Simulation summary

Within DFT-r2SCAN, intermetallic BaCo3Cu2 (P6/mmm, hexagonal) is found to have a formation energy of 0.3 eV per atom.
Ba2AgB2Se6 (C2/m) was studied in vdW-DF2 (remark: doubtful: it includes the strain energy of another functional's geometry), where its formation energy equals -0.9 eV per atom.
intermetallic CdSc2Ni (P4/mmm, tetragonal) was studied in AM05 (remark: doubtful: it includes the strain energy of another functional's geometry), where its formation energy equals -0.4 eV per atom.
intermetallic Fe2Pt3Mn2 (C2/m, monoclinic) was studied in optPBE-vdW (remark: not the ground state; doubtful: it includes the strain energy of another functional's geometry), where its formation energy equals -0.1 eV per atom.
indium aluminum carbide (InAl2C) (R-3m, rhombohedral) was studied in DFT-r2SCAN, where its formation energy equals 0.0 eV per atom.
lead beryllium zinc selenide (Pb2BeZnSe4) (Pmmm, orthorhombic) was studied in DFT-r2SCAN, where its formation energy equals -0.3 eV per atom.
La4Zn4SiGe3 (C2) was studied in PET-MAD-S 1.6 (machine-learned potential), where its formation energy equals -0.7 eV per atom.
Within PET-OMAD-S (machine-learned potential), Cs6BiSbSe6 (R3m, rhombohedral) is found to have a formation energy of -0.9 eV per atom.
OsNi4 (Immm) was studied in DFT-PBEsol, where its formation energy equals 0.1 eV per atom.
intermetallic Li8Hg (I4/mmm, tetragonal) was studied in SCAN (remark: doubtful: it includes the strain energy of another functional's geometry), where its formation energy equals -0.2 eV per atom.
C7H8N4Te (P2_1, monoclinic) was studied in r2SCAN+D4 (remark: doubtful: it includes the strain energy of another functional's geometry), where its formation energy equals 0.0 eV per atom.
Within DFT-r2SCAN, hafnium zirconium platinum telluride (HfZrPtTe6) (Cm, monoclinic) (remark: doubtful: it includes the strain energy of another functional's geometry) is found to have a formation energy of -0.8 eV per atom.
copper scandium indium sulfide (Cu2ScInS4) (P222_1, orthorhombic) was studied in DFT-r2SCAN, where its formation energy equals -1.0 eV per atom.
Within DFT (LDA), rubidium potassium copper hydride (RbKCu2H4) (F-43m, cubic) is found to have a formation energy of -0.2 eV per atom.
palladium gallium phosphide (Pd5GaP) (P4/mmm, tetragonal) was studied in DFT-PBEsol, where its formation energy equals -0.6 eV per atom.
yttrium tantalum niobium oxide (Y2TaNbO8) (P2, monoclinic) was studied in optB88-vdW (remark: doubtful: it includes the strain energy of another functional's geometry), where its formation energy equals -3.5 eV per atom.
Within AM05, calcium iridium lithium silicide (Ca2Ir4LiSi3) (P-4m2, tetragonal) is found to have a formation energy of -0.8 eV per atom.
SnW3S3Se5 (P3m1) was studied in HSE06+D3(BJ) (remark: doubtful: it includes the strain energy of another functional's geometry), where its formation energy equals -0.5 eV per atom.
Within SCAN+rVV10, CaInSn4 (Immm) is found to have a formation energy of -0.3 eV per atom.
Within WC, Ca3Fe2O5F2 (I4/mmm) (remark: doubtful: it includes the strain energy of another functional's geometry) is found to have a formation energy of -2.7 eV per atom.
NaAlSiTe4 (I-4, tetragonal) was studied in vdW-DF2, where its formation energy equals -0.5 eV per atom.
Within r2SCAN+D3(BJ), Ba2Ag2ZnO2S2 (I4/mmm, tetragonal) is found to have a formation energy of -1.7 eV per atom.
Within DFT-PBEsol, scandium indium titanium selenide (Sc3In3TiSe8) (R-3m, rhombohedral) is found to have a formation energy of -1.2 eV per atom.
niobium phosphide (Nb5P) (Cmmm, orthorhombic) was studied in DFT-r2SCAN, where its formation energy equals -0.3 eV per atom.